| Crystal | Case | Method | Remark | Bond dissociation energy at 0 K [eV] |
|---|---|---|---|---|
| gas-phase dissociation Hf(NMe2)3(SMe) → Hf(NMe2)2(SMe) + NMe2 | - | B2GP-PLYP-D3(BJ)//ωB97X-D3(BJ) | not checked against measurements | 4.30 |
| the gas-phase dissociation Mn(SiH3)(CO)5 → Mn(SiH3)(CO)4 + CO | - | ωB97M-V//ωB97X-D3(BJ) | not checked against measurements | 1.74 |
| gas-phase dissociation SbCl3(NHMe2) → SbCl2(NHMe2) + Cl | - | PBE0-D3(BJ)//ωB97X-D3(BJ) | not checked against measurements | 3.49 |
| loss of NH3 from W(CO)3(NH3) to give W(CO)3 in the gas phase | - | CCSD(T)//ωB97X-D3(BJ) | not checked against measurements | 1.61 |
| gas-phase dissociation CoCp(vtms) → Co(vtms) + Cp | vtms: vinyltrimethylsilane | r2SCAN-D4//ωB97X-D3(BJ) | not checked against measurements; a ground state's spin is unsure | 4.00 |
| the gas-phase dissociation Cu(acac)(PMe3) → Cu(PMe3) + acac | acac: acetylacetonato | r2SCAN-D4//ωB97X-D3(BJ) | not checked against measurements | 4.41 |
| the gas-phase dissociation CoCp(CO)(NMe3) → CoCp(NMe3) + CO | - | r2SCAN-D4//ωB97X-D3(BJ) | not checked against measurements; a ground state's spin is unsure | 1.66 |
| gas-phase loss of an F atom from NbF5(thf), giving NbF4(thf) | thf: tetrahydrofuran | ωB97M-V//ωB97X-D3(BJ) | not checked against measurements | 5.37 |
| gas-phase dissociation Co(EtCp)F → Co(EtCp) + F | - | r2SCAN-D4//ωB97X-D3(BJ) | not checked against measurements | 5.49 |
| gas-phase dissociation V(OH)(OEt)3 → V(OEt)3 + OH | - | r2SCAN-D4//ωB97X-D3(BJ) | not checked against measurements | 4.25 |
| gas-phase dissociation P(SiMe3)Cl2 → P(SiMe3)Cl + Cl | - | ωB97M-V//ωB97X-D3(BJ) | not checked against measurements | 3.45 |
| gas-phase dissociation Te(NEt2)(OH) → Te(OH) + NEt2 | - | B2GP-PLYP-D3(BJ)//ωB97X-D3(BJ) | not checked against measurements | 2.00 |
| gas-phase dissociation SeH(NHtBu) → SeH + NHtBu | - | r2SCAN-D4//ωB97X-D3(BJ) | not checked against measurements | 2.06 |
| gas-phase dissociation CrO2(NEtMe)2 → CrO2(NEtMe) + NEtMe | - | PBE0-D3(BJ)//ωB97X-D3(BJ) | not checked against measurements; the double hybrid and the other functionals disagree | 2.22 |
| loss of NH2 from Nb(NH2)5 to give Nb(NH2)4 in the gas phase | - | CCSD(T)//ωB97X-D3(BJ) | not checked against measurements | 2.86 |
| the gas-phase dissociation MgCp(tBu) → MgCp + tBu | - | r2SCAN-D4//ωB97X-D3(BJ) | not checked against measurements | 1.75 |
| gas-phase dissociation InCl2(hmds) → InCl(hmds) + Cl | hmds: bis(trimethylsilyl)amido | B2GP-PLYP-D3(BJ)//ωB97X-D3(BJ) | not checked against measurements | 3.84 |
| gas-phase dissociation Se(OH)(OtBu) → Se(OH) + OtBu | - | ωB97M-V//ωB97X-D3(BJ) | not checked against measurements | 2.47 |
| gas-phase dissociation Cu(acac)(C2Me2) → Cu(C2Me2) + acac | C2Me2: 2-butyne, acac: acetylacetonato | B2GP-PLYP-D3(BJ)//ωB97X-D3(BJ) | not checked against measurements | 4.84 |
| the gas-phase dissociation La(iPr-fmd)3 → La(iPr-fmd)2 + iPr-fmd | iPr-fmd: N,N'-diisopropylformamidinato | r2SCAN-D4//ωB97X-D3(BJ) | not checked against measurements | 4.66 |
| gas-phase dissociation PdMe2(PMe3) → PdMe(PMe3) + CH3 | - | ωB97M-V//ωB97X-D3(BJ) | not checked against measurements | 1.90 |
| gas-phase dissociation Hf(NMe2)3(NSi2H6) → Hf(NMe2)3 + NSi2H6 | - | r2SCAN-D4//ωB97X-D3(BJ) | not checked against measurements | 4.87 |
| gas-phase dissociation BMe2Ph → BMe2 + Ph | - | ωB97M-V//ωB97X-D3(BJ) | not checked against measurements | 5.04 |
| the gas-phase dissociation SbCl2(OtBu) → SbCl(OtBu) + Cl | - | ωB97M-V//ωB97X-D3(BJ) | not checked against measurements | 3.49 |
| gas-phase dissociation GeH2(NMe2)2 → GeH(NMe2)2 + H | - | CCSD(T)//ωB97X-D3(BJ) | not checked against measurements | 3.47 |
| gas-phase SnH3[N(Si(CH3)3)2] → SnH3 + N(Si(CH3)3)2 | hmds: bis(trimethylsilyl)amido | PBE0-D3(BJ)//ωB97X-D3(BJ) | not checked against measurements | 3.28 |
| the gas-phase dissociation NbO(OH)(OiPr)2 → NbO(OH)(OiPr) + OiPr | - | r2SCAN-D4//ωB97X-D3(BJ) | not checked against measurements | 4.62 |
| gas-phase dissociation W(CO)5(NMe3) → W(CO)4(NMe3) + CO | - | r2SCAN-D4//ωB97X-D3(BJ) | not checked against measurements | 1.87 |
| gas-phase dissociation TaO(OH)(OtBu)2 → Ta(OH)(OtBu)2 + O | - | ωB97M-V//ωB97X-D3(BJ) | not checked against measurements | 7.85 |
| gas-phase dissociation Ni(allyl)(hfac) → Ni(hfac) + allyl | hfac: hexafluoroacetylacetonato | B2GP-PLYP-D3(BJ)//ωB97X-D3(BJ) | not checked against measurements | 2.41 |
| gas-phase dissociation WCl5(NEt2) → WCl4(NEt2) + Cl | - | ωB97M-V//ωB97X-D3(BJ) | not checked against measurements | 1.92 |
| gas-phase dissociation Se(NH2)(OtBu) → Se(NH2) + OtBu | - | ωB97M-V//ωB97X-D3(BJ) | not checked against measurements | 2.25 |